Computed values

## ZnHfN2 in P3m1, start: r²SCAN, carriers: holes
G₀W₀@r2SCAN, with spin-orbit coupling where it matters, averaged at 300 K, over all directions results
⟨mh*⟩ (G₀W₀): 0.62 m0